Calculated properties

Compound	Symmetry	System	measured	Method	Remark	Electron band mass [m₀]
Sb2O3	P21/m	at 4 GPa	-	rev-vdW-DF2	-	0.62
C24H20Si	P-42_1c	-	-	r²SCAN+D3(BJ)-ATM	-	1.83
Sr4As2ClBr	P-1	pressurized to 1.5 GPa	-	r²SCAN	-	0.37
CB4Cl6O	R3m	pressurized to 0.5 GPa	-	BEEF-vdW	doubtful: the result may have an error that comes from the set-up or the analysis	2.57
C3H5N9	P-1	+1% biaxial strain in the (001) plane	-	r²SCAN+D3(BJ)	-	2.40
Mg2HgCdSe4	P3	-	-	GGA-PBEsol	-	0.08
Lu2C2N4O	C2/c	-	-	r²SCAN	doubtful	1.05
C4H10Se	P2_1	pressurized to 3 GPa	-	DFT-LDA	-	0.85
B4PAsSb2	Amm2	-	-	r²SCAN	-	0.32
MoSe2 (molybdenum diselenide)	P-6m2	pressurized to 2 GPa	MoSe2 (P63/mmc): electron mass 0.8 m_e (monolayer)	rev-vdW-DF2	-	0.54
TiRuAl2	F-43m	-	-	MVS	doubtful	0.91
Cs4HgP2	R-3m	-	-	r²SCAN	-	0.32